Simulation summary

Calculations on a neutral P vacancy (site 4 of 8) in In6GaAlP8 in R3m (48-atom cell, from the pure elements) with LDA (remark: doubtful: it includes the strain energy of another functional's geometry) yield a defect formation energy of 3.75 eV.

With HSE06, we obtain for neutral antisite Ta on the Ir sublattice (next to 12 Ir) in Ta-Ir compound TaIr₇ in Fm3̄m (Ta-rich limit, 32-atom supercell) (remark: doubtful: it includes the strain energy of another functional's geometry) a defect formation energy of -3.53 eV.

Calculations on a neutral In vacancy in InGaBP3 in Cm (36-atom cell, from the pure elements) with r2SCAN+D3(BJ)-ATM yield a defect formation energy of 3.16 eV.

Calculations on a neutral missing Ag atom in AgGeTaO₅ in C2/c (32-atom host supercell, chemical potentials taken from the elemental phases) with GGA-PBEsol yield a defect formation energy of 0.28 eV.

With optB88-vdW, we obtain for a neutral C vacancy in Ta2W4CN5 in P3m1 (48-atom cell, from the pure elements) (remark: doubtful: it includes the strain energy of another functional's geometry) a defect formation energy of 1.59 eV.

With SevenNet-l3i5 (machine-learned potential), we obtain for a neutral Te vacancy (site 4 of 7) in CdZn6Te7 in R3m (42-atom cell, from the pure elements) a defect formation energy of 2.74 eV.

Calculations on a neutral missing Ge atom (4-fold site) in Ba₂Pt₄NiGe₃ (barium platinum nickel germanide) in P4̄m2 (30-atom host supercell, chemical potentials taken from the elemental phases) with optB88-vdW (remark: doubtful: it includes the strain energy of another functional's geometry) yield a defect formation energy of 1.43 eV.

With r²SCAN, we obtain for a neutral Te interstitial in Cd6SSe2Te3 in Pmm2 (24-atom cell, from the pure elements) a defect formation energy of 1.64 eV.